Simulation summary

- NbWS2Se2 in P3m1, neutral tungsten monovacancy (V_W), 24-atom supercell: optB88-vdW electronic density of states near the Fermi level (within about 0.4 eV) 0.671 states/eV per atom
- Hf3TaNb2N6 in P3m1, neutral hafnium monovacancy (V_Hf) (site 3 of 3), 48-atom supercell: LDA electronic density of states near the Fermi level (within about 0.4 eV) 0.234 states/eV per atom
- ScGeSbTe4 in R3m, neutral scandium-on-antimony antisite defect (Sc_Sb), 28-atom supercell: r2SCAN (remark: doubtful) electronic density of states near the Fermi level (within about 0.4 eV) 0.150 states/eV per atom
- nickeline (NiAs), (11-20) surface, 3.6 Å thick film: r2SCAN electronic density of states near the Fermi level (within about 0.4 eV) 0.492 states/eV per atom